First-principles data

Q: What does r2SCAN meta-GGA give for ZrOS (space group P213)?
A: The electronic dielectric constant is 7.01, the ionic contribution to the dielectric constant is 9.94, the refractive index (RI) is 2.65, the Δn is 0.000, the sub-bandgap reflectance is 0.204 and the optical polarizability is 7.46 Å³ per formula unit.

Q: What does r2SCAN and r2SCAN+rVV10 give for Ba5CrN5 (space group C2/m)?
A: The electronic dielectric constant is 11.3, the ionic contribution to the dielectric constant is 10.9, the refractive index (RI) is 3.36, the Δn is 0.889, the sub-bandgap reflectance is 0.293 and the optical polarizability is 49.6 Å³ per formula unit.

Q: What does r2SCAN and r2SCAN+rVV10 give for magnesium mercury telluride (MgHg₃Te₄) (space group P-43m)?
A: The electronic dielectric constant is 10.7, the ionic contribution to the dielectric constant is 7.28, the refractive index (RI) is 3.27, the Δn is 0.000, the sub-bandgap reflectance is 0.283 and the optical polarizability is 50.2 Å³ per formula unit.

Task: estimate the HSE06 hybrid DFT result for LiSrTa₂O₆(OH) (space group Ama2).
Answer: electronic dielectric constant 3.81, refractive index (RI) 1.95, Δn 0.120, sub-bandgap reflectance 0.104 and optical polarizability 16.6 Å³ per formula unit